First-principles data

[RPBE] Ti diffusion along the (10-13)[1-210] symmetric tilt grain boundary in hcp Ru (remark: the same calculation in r2SCAN missed its lab check): Q ∥ [1-210] (incl. any defect formation) = 3.02 eV, Q ∥ [30-3-2] (incl. any defect formation) = 4.51 eV, change in diffusion activation energy from bulk to boundary (direction of lowest activation energy) = -1.71 eV, activation energy in the easiest direction minus the bulk value, plus the segregation energy = -2.12 eV
[r2SCAN] diffusive transport of bismuth along the Σ3[1-10](111) symmetric tilt GB in copper (fcc) (remark: this method missed its lab check): Q ∥ [1-10] (incl. any defect formation) = 1.41 eV, Q ∥ [11-2] (incl. any defect formation) = 1.41 eV, change in diffusion activation energy from bulk to boundary (direction of lowest activation energy) = -0.05 eV, activation energy in the easiest direction minus the bulk value, plus the segregation energy = -0.02 eV